Computed values

Ag2SnTe2Se (Cmc21), (100) surface plane, sites: 1 by the study of adsorption in the RPA (on RPBE's orbitals and r2SCAN+rVV10's structures) → ΔE_ads of CO at the RPA level 0.00 eV
HfZnGe2 (P4/nmm), (001) surface plane by RPA, on RPBE's structures → ΔE_ads of CO at the RPA level -0.66 eV
Pt3Sb4Se2 (P31m), (0001) surface plane by RPA, on RPBE's structures (remark: relaxed again to a volume 9% larger than its try's) → ΔE_ads of CO at the RPA level -0.07 eV
CaPtGa3 (I4mm), (112) surface plane by RPA, on RPBE's structures → ΔE_ads of CO at the RPA level -0.71 eV